DFT results

MoLuO₄ in No. 2
functional: r2SCAN meta-GGA
density: 7.42 g/cm^3
ΔE vs. competing phases: 69 meV per atom
E_coh: 6.38 eV/atom

CuGaSeS in I212121
functional: r2SCAN meta-GGA
density: 5.04 g/cm^3
ΔE vs. competing phases: 8 meV per atom
E_coh: 3.69 eV/atom

SnIrHf in No. 189
functional: r2SCAN meta-GGA
density: 14.28 g/cm^3
ΔE vs. competing phases: 43 meV per atom
E_coh: 6.33 eV/atom
total DOS at the Fermi energy: 0.17 per eV per atom

K2Mg2Be3F12 in P213
functional: r2SCAN meta-GGA
density: 2.65 g/cm^3
ΔE vs. competing phases: 1 meV per atom
E_coh: 4.98 eV/atom

NbTaSe₃ in No. 11
functional: r²SCAN+rVV10
density: 8.41 g/cm^3
ΔE vs. competing phases: 13 meV per atom
E_coh: 5.59 eV/atom
total DOS at the Fermi energy: 0.32 per eV per atom

Sr₂CaB₂O₆ in No. 15
functional: r2SCAN meta-GGA
density: 3.88 g/cm^3
ΔE vs. competing phases: 2 meV per atom
E_coh: 6.30 eV/atom

calcium metagermanate wollastonite
functional: r2SCAN meta-GGA
density: 3.69 g/cm^3
ΔE vs. competing phases: 12 meV per atom
E_coh: 5.42 eV/atom
measured: density = 3.75 g/cm³ (wollastonite type)

Ti8Al4C3O in P-3m1
functional: r2SCAN meta-GGA
density: 4.14 g/cm^3
ΔE vs. competing phases: 30 meV per atom
E_coh: 5.83 eV/atom
total DOS at the Fermi energy: 0.35 per eV per atom

Ba6Rh2Au in P-31m
functional: r2SCAN meta-GGA
density: 5.20 g/cm^3
ΔE vs. competing phases: 13 meV per atom
E_coh: 3.29 eV/atom
total DOS at the Fermi energy: 0.71 per eV per atom

ZnAg₃Sc₄ in No. 123
functional: r2SCAN meta-GGA
density: 6.04 g/cm^3
ΔE vs. competing phases: -1 meV per atom
total DOS at the Fermi energy: 0.65 per eV per atom

InRbTe₂ in No. 140
functional: r²SCAN+rVV10
density: 5.24 g/cm^3
ΔE vs. competing phases: -81 meV per atom
E_coh: 3.00 eV/atom

Pt₄B in No. 129
functional: r2SCAN meta-GGA
density: 18.87 g/cm^3
ΔE vs. competing phases: 61 meV per atom
E_coh: 5.91 eV/atom
total DOS at the Fermi energy: 0.54 per eV per atom